1. Cs₂Cd₂Cl₃Br₃ (#25): PBEsol effective mass of electrons 0.19 m_0